O3/Cu(111)
functional: detailed balance with unit sticking on RPBE//rev-vdW-DF2
remark: the same calculation in rev-vdW-DF2 missed its lab check on binding energies; some starts fell apart, so it may be short-lived
log10 of the rate constant for desorption in s⁻¹ at 200 °C: 1.2
log10 of the rate constant for desorption in s⁻¹ at 300 °C: 3.9
log10 of the rate constant for desorption in s⁻¹ at 400 °C: 5.7

wurtzite AlN with Lu on 16.7% of the cation sites, stress-free, one quasi-random Al40Lu8N48 cell
functional: PBEsol
static dielectric constant perpendicular to c at fixed strain: 9.11
clamped static relative permittivity along the c axis: 11.38

polar orthorhombic (Pca21) Hf0.5Zr0.5O2 with Ti on 18.8% of the cation sites, no applied stress, one SQS realization with cell contents Hf13Zr13Ti6O64
functional: HSE06
tr(ε^S)/3 (static, relative): 30.2
static relative permittivity εr along the long axis a at constant strain: 22.8
clamped static relative permittivity along b: 32.7
static dielectric constant along the polar c axis at fixed strain: 35.1

ε-InNi (No. 191), r2SCAN-relaxed structure
functional: PBEsol
(ρ₀λ)_a, constant mean free path: 30.7 ×10⁻¹⁶ Ω m²
c-axis ρ₀λ figure of merit in the constant-mean-free-path approximation: 6.08 ×10⁻¹⁶ Ω m²
resistivity-mean free path product ρλ in the constant-λ approximation (from the orientationally averaged conductivity): 13.1 ×10⁻¹⁶ Ω m²

3.0×10²¹ cm⁻³ P-doped SiC (polytype 4H, P63mc, Si-site dopant fraction 6.25%), neutral impurity under periodic boundary conditions, cubic-like (k) site surrounded by 4 C, site-symmetry group 3m, cell held at the undoped r2SCAN lattice, without spin-orbit coupling
functional: TASK on r2SCAN geometries
remark: not checked against measurements; another form is close in energy, and other methods may prefer it
root-mean-square matrix element for electron scattering by dopants, multiplied by the cell volume, at wavevector transfer 1.18 Å⁻¹ and 0.00 eV from the band edge: 21 eV Å³

CoSi2 (Fm-3m), fluorite-type structure, under a constant hydrostatic pressure of 4 GPa, in tension along [111], other stresses relaxed, stress and strain counted from the hydrostatic state
functional: RPBE
tensile Cauchy stress σ at a strain of 1%: 2.24 GPa
tensile Cauchy stress σ at a strain of 2.5%: 5.25 GPa
tensile Cauchy stress σ at a strain of 5%: 9.25 GPa
tensile Cauchy stress σ at a strain of 7.5%: 10.7 GPa
tensile Cauchy stress σ at a strain of 8.8%: 11.0 GPa
tensile Cauchy stress σ at a strain of 9.4%: 11.0 GPa

benzaldehyde adsorbed on amorphous SiO2 with 4.1 OH per nm², molecular adsorption, coverage 0.69 nm⁻²
functional: r2SCAN+rVV10
remark: this method missed its lab check; one small patch, and a learned potential made the glass; the surface is metastable, as it has a lower form; at best metastable, as a reacted form is lower in r2SCAN+rVV10
E_ads (negative for stable adsorption): -1.34 eV

the gas-phase ion-pair formation e⁻ + GaH2Br → GaH2⁺ + Br⁻ + e⁻
functional: CCSD(T)//ωB97X-D3(BJ)
remark: not checked against measurements
thermochemical threshold Eth(0 K): 7.70 eV

HfO2 (Pca21), N on O's site, on the 4a site with 3 Hf + 1 O neighbours at a mean 2.21 Å, with the pure elements as reservoirs
functional: HSE06
remark: not checked against measurements
defect formation energy ΔHD,q (q = 0, EF = EV): 5.36 eV
defect formation energy ΔHD,q (q = -1, EF = EV): 7.69 eV

vitreous Si3N4, reaction Si-N + HF → Si-F + H-N of one molecule with one Si-N bond, lowest located in a site search for this bond type
functional: r2SCAN+rVV10
remark: this method missed its lab check on reaction energies; a learned potential made the glass; the attacked bond doesn't fully break
ΔEr with respect to the isolated gas molecule and the empty glass host (exothermic if < 0): -2.05 eV

orthorhombic PbZn5La2 (No. 63), relaxed using the r2SCAN functional, a the shortest axis and b the longest
functional: PBEsol + Boltzmann transport with a constant mean free path
remark: the same calculation in r2SCAN missed its lab check; a component's sign depends on the scattering that is assumed; so anisotropic that a polycrystal's value can lie far from the mean
ordinary RH (B ∥ a, B → 0, 295 K): -4.08 ×10⁻¹⁰ m³/C
normal Hall coefficient at 295 K (low field along b, negative for n-type conduction): 1.68 ×10⁻¹⁰ m³/C
ordinary Hall coefficient R0 in the low-field limit (T = 295 K, H ∥ c, negative for electrons): -1.81 ×10⁻¹⁰ m³/C
orientationally averaged weak-field ordinary Hall coefficient at 295 K: -1.40 ×10⁻¹⁰ m³/C

amorphous-phase InGaZnO4, O atom (bonded to 2 In, 1 Ga and 1 Zn; 3.46 Å from the defect) at interstitial H (charge +1; as a hydroxyl; nearest metals Ga at 2.5 Å, Zn at 2.6 Å, Zn at 2.7 Å, In at 2.7 Å and Zn at 3.1 Å)
functional: HSE06 on r2SCAN geometries
remark: such values missed their lab check; a learned potential made the glass
¹⁷O C_Q: 3.86 MHz

undercoordinated Si site (one dangling bond, three bonds to O) occupied by P instead of Si near the interface of SiO2 on {0001}-oriented 4H-SiC, a-SiO2, 4.6 Å from interface 1 with the Si-terminated (0001) face of 4H-SiC
functional: r2SCAN
remark: one site in one model; not checked against measurements
passivation reaction energy (negative if exothermic) exchanging atoms with black P and Si (Fermi level at mid-gap of 4H-SiC): 0.87 eV

Si(111) with one H on each top Si atom, etch step (*Si)GeCl3 + HF(g) → *SiH + GeCl3F(g) (HF breaking the last Ge-Si back bond), 1.15 nm² slab cell
functional: r2SCAN+rVV10
ZPVE correction to the activation barrier from the adsorbed state: -0.14 eV
zero-point contribution to the energy of the transition state above the separated reactants: -0.09 eV
zero-point correction to the adsorption energy before reaction: 0.05 eV
reaction ZPE change, ΔZPE_rxn (separated products minus separated reactants): 0.00 eV

one Bi atom on free-standing monolayer 1H-TaS2 with O in place of one S of the upper face, where it lands from below
functional: rev-vdW-DF2
net Bader charge of Bi: 0.97 e
Hirshfeld spin moment of Bi: 0.00 μ_B
total magnetic moment: 0 μ_B
shortest bismuth–sulfur distance: 2.61 angstrom
shortest bismuth–tantalum distance: 3.14 angstrom

methylated silica glass (SiCOH) with three Si atoms for every two methyl groups (simulation cell Si27C18O45H54), reaction Si-O + HCl → Si-Cl + H-O of one molecule with one Si-O bond, lowest located in a site search for this bond type
functional: rev-vdW-DF2 on r2SCAN+rVV10 geometries
remark: barely checked against measurements; the glass is a bond-switching model; probably about 0.2 eV too low, to judge by coupled cluster on molecules
TS energy (relative to the isolated molecule and bare glass): 0.74 eV